[PBEsol+D3] β-acetonitrile (C2H3N), 1 GPa: electron effective mass m* = 1.26 m_e
[PBEsol] TiNbPd4 (C2/m): min. optical phonon freq. at Γ (imag. as negative) = 101.1 cm^-1
[HSE06] NbMoC2 (P-62m) (remark: doubtful: it includes the strain energy of another functional's geometry): E_form = -0.18 eV per atom
[PBEsol+D3(BJ)] B4P3As (P3m1, no. 156): hole effective mass (harmonic mean over directions) = 0.332 m_e
[PBEsol+U] ilmenite-type NiTiO3, [0001] axis strained uniaxially by +2%: maximum spin magnetic moment on a single atom = 1.755 μB [measured: unstrained NiTiO3 (trigonal, R-3): ordered moment = 2.2 μB (for Ni, 4.2 K)]
[PET-MAD-S 1.6 (machine-learned potential)] ordered Cd0.5Zn0.5S0.5Se0.5 (R3m, no. 160) (remark: without LO-TO splitting): highest Γ-point phonon frequency = 299 cm^-1
[PBEsol] Rb3NbSeTe3 (R3m, no. 160): volume per atom = 40.0 A^3/atom
[MACE-MPA-0 (machine-learned potential)] CrRhPd6 (P4/mmm, no. 123), biaxially strained by -3% in the (110) plane: volume per atom = 14.7 A^3/atom
[LC-ωPBE] Rb4HfS4 (I-42m, no. 121): calculated direct gap Eg,dir = 8.242 eV
[HSE06+D3] Xe (R-3m, no. 166), 4 GPa: volume per atom = 43.0 A^3/atom
[r2SCAN+rVV10] Au8Li (I4/mmm, no. 139): average DOS within approximately ±0.2 eV of the Fermi level = 0.267 states/eV per atom
[r2SCAN] Ti2Ag3 (P4/nmm, no. 129): calculated bandgap = 0.00 eV
[AM05] AuAg2InSn4 (P-3m1, no. 164) (remark: doubtful: it includes the strain energy of another functional's geometry): E_form = -0.01 eV per atom
[r2SCAN] La3Pd4Cu4 (Immm, no. 71), [100] axis strained uniaxially by +0.5%: average DOS within approximately ±0.4 eV of the Fermi level = 0.426 states/eV per atom, elastic strain energy = 0.144 meV/atom, longitudinal stress in uniaxial tension (+) or compression (−) = 0.434 GPa
[HSE06] NaTbSe2 (R-3m, no. 166), biaxially strained by -3% in the (11-20) plane: maximum spin magnetic moment on a single atom = 5.903 μB
[r2SCAN] NbSnS3Se (P3m1, no. 156) (remark: doubtful: it includes the strain energy of another functional's geometry): E_form = -0.77 eV per atom